Computed values

FeCoPt6Ni6 (space group Cm) / r2SCAN meta-GGA / cell volume per atom: 13.1 Å3/atom
ScAlTe3 (space group Cmc21) / r2SCAN+D3(BJ) / cell volume per atom: 31.3 Å3/atom